Cu3Al (space group Pmmn), +0.5% biaxial strain in the (010) plane by PBE => volume 12.6 Å³/atom
Y2Ge2O7 (space group C2/m) by PBEsol => mean distance from the Ge site to its 4 nearest neighbours 1.757 Å
Ba2TiZrO6 (space group P4/mmm) by PET-OMAD-S (machine-learned potential) => volume 13.6 Å³/atom
PtNi<sub>2</sub>PdGe<sub>2</sub>Si<sub>2</sub> (space group No. 6) by PET-OMat-S (machine-learned potential) (remark: without LO-TO splitting) => top optical phonon 360 cm-1
hcp titanium by r2SCAN => density of states within about 0.2 eV of the Fermi level 0.902 states/eV per atom, mean Fermi velocity 3.164 10⁵ m/s
In<sub>2</sub>GaAl<sub>3</sub>P<sub>6</sub> (space group No. 156) by PBE (remark: without LO-TO splitting) => top optical phonon 447 cm-1
NiSnV<sub>2</sub>O<sub>8</sub> (space group No. 12) by PET-OMat-S (machine-learned potential) => volume 13.1 Å³/atom
Mg5S3SeTe (space group Imm2) by PBE => density 2.731 g/cm³, mean distance to the nearest neighbour 2.527 Å, lattice constant a 4.198 Å, lattice constant b 4.198 Å, lattice constant c 29.29 Å, mean distance from the Mg site to its 4 nearest neighbours 2.563 Å
PbTiO<sub>2</sub>Te (space group No. 123) by PBE => density 7.259 g/cm³, mean distance to the nearest neighbour 2.377 Å, lattice constant a 4.118 Å, lattice constant c 5.593 Å, mean distance from the Te site to its 6 nearest neighbours 2.874 Å
AgZnGaAs2 (space group #10) by PBE => lattice constant a 4.217 Å, lattice constant b 3.902 Å, lattice constant c 6.326 Å, density 6.424 g/cm³, mean distance to the nearest neighbour 2.688 Å, β of the conventional cell 102.7 °
HfZr<sub>2</sub>NbO<sub>8</sub> (space group No. 25), uniaxial strain ∥ [100]: +3% by SCAN (remark: doubtful) => density of states within about 0.4 eV of the Fermi level 0.255 states/eV per atom
potassium triiodide (space group No. 139) by MACE-MPA-0 (machine-learned potential) => volume 45.0 Å³/atom
Al2AgCu (space group P-6m2), on the lattice of Co2AgCu by PBE => calculated band gap 0.00 eV
aluminium antimonide by GW (G0W0@LDA) => calculated band gap 1.63 eV; vs experimental value: band gap = 1.6 eV (sphalerite, 298 K)
W2C (space group P-31m), -1.5% biaxial strain in the (0001) plane by r2SCAN => lattice constant a 5.155 Å, lattice constant c 4.825 Å, density 17.03 g/cm³, mean distance to the nearest neighbour 2.090 Å, shortest distance from W to its first shell of neighbours 2.084 Å, longest distance from W to its first shell of neighbours 2.111 Å; vs experimental value: unstrained W2C (hexagonal): density = 17.15 g/cm³ (X-ray); unstrained W2C (ε-Fe2N type, P-31m): a = 5.185, c = 4.723 Å (powder, sintered at 1920 K, composition about WC0.43-0.45, neutron diffraction)
ZrTiC2 (space group P-6m2) by PBE => volume 11.5 Å³/atom